Simulation summary

## CBr3F3Ge (space group C2/m), at 2 GPa
r2SCAN+D3(BJ) results
average volume per atom: 20.9 A^3/atom

## tetragonal ZrNbSi2Bi2 (space group P4mm, No. 99)
PET-OMAD-S (machine-learned potential) results
ΔH_f: -0.41 eV/atom